Simulation summary

Task: estimate the r²SCAN+rVV10 result for a slab of Pca2_1 HfO<sub>2</sub>(001) in contact on both sides with the Si face of short-circuited WSi<sub>2</sub>(001) electrodes (8 cation planes thick, tetragonal WSi2 strained to fit the film, abrupt single-domain model, polarization counted from cubic fluorite, polarized from bottom to top, with one O moved from the film's outermost layer into the electrode at the top interface, one per 52 Å², neutral cell, planes counted from the interface that the polarization points away from) (remark: not checked against measurements).
Answer: ΔE<sub>band</sub> relative to E<sub>F</sub> at cation plane no. 7 (defective − defect-free) -0.72 eV and ΔE<sub>band</sub> relative to E<sub>F</sub> at cation plane no. 8 (defective − defect-free) -0.44 eV